Computed values

formula; case; method; film thickness measured between the outermost atomic centers [Å]; minimum nearest-neighbour distance [Å]
fcc NiH (001) surface; 9.3 Å film; PBE; 7.769; 1.776